Simulation summary

amorphous Al₇₅W₂₅ by r2SCAN meta-GGA (remark: a learned potential made the glass; some cells are partly ordered) => cv (harmonic, 500 K) 0.362 J/(g K), cv (harmonic, 600 K) 0.367 J/(g K)
amorphous 56ZnO-34SnO₂-10WO₃ (mol%) by r2SCAN+rVV10 (remark: a learned potential made the glass) => cv (harmonic, 100 K) 0.187 J/(g K), cv (harmonic, 150 K) 0.268 J/(g K), cv (harmonic, 200 K) 0.329 J/(g K), cv (harmonic, 250 K) 0.374 J/(g K), cv (harmonic, 300 K) 0.408 J/(g K), cv (harmonic, 400 K) 0.450 J/(g K)